## tetragonal RuNiCu intermetallic in No. 107
MACE-MPA-0 (machine-learned potential) results
formation energy: 0.2 eV/atom

## monoclinic WTaSeTe3 in No. 6
MACE-MPA-0 (machine-learned potential) results
formation energy: -0.4 eV/atom

## Na3SbO4 in P2/c
PBE+D3 results
remark: doubtful: it includes the strain energy of another functional's geometry
formation energy: -1.7 eV/atom
observed: Na3SbO4 (phase not stated): formation enthalpy = -352 kcal/mol (298 K)

## Cd3ZnS2Se2 in R3m
PBE+D3 results
remark: doubtful: it includes the strain energy of another functional's geometry
formation energy: -0.6 eV/atom